First-principles data

NiPtFe (P3m1) was studied in DFT (PBE), where its magnetic moment equals 1.24 Bohr magnetons per atom. Within DFT (PBEsol), the (110) surface of L10 NiPt (P4/mmm) (3.8 Å film) is found to have a magnetic moment of 0.60 Bohr magnetons per atom. Within DFT (PBE), the BiMn (10-10) surface (P6_3/mmc) (14.9 Å thin film) is found to have a magnetic moment of 1.77 Bohr magnetons per atom. The (001) surface of CoRu (Cmcm) (11.7 Å film) was studied in optB86b-vdW, where its magnetic moment equals 0.37 Bohr magnetons per atom. A (001)-oriented slab of SrO (approximately 13 Å thick, with Mn on the outermost Sr sites) was studied in DFT (PBEsol), where its magnetic moment equals 1.00 Bohr magnetons per atom. the L10 PtFe (110) surface (P4/mmm) (7.6 Å thin film) was studied in WC, where its magnetic moment equals 1.68 Bohr magnetons per atom. Within DFT (PBEsol), the CuPtCo2 (110) surface (Pmmm) (8.4 Å thin film) is found to have a magnetic moment of 0.98 Bohr magnetons per atom. Within DFT (PBEsol), the inverse Heusler NiFe2Si (110) surface (7.9 Å thin film) is found to have a magnetic moment of 1.17 Bohr magnetons per atom.